DFT results

According to ωB97M-V//ωB97X-D3(BJ), gaseous WO2F (name: fluorodioxotungsten) has a change in the cation's energy on relaxing from the neutral's geometry of -0.52 eV and a change in the anion's energy on relaxing from the neutral's geometry of -0.17 eV.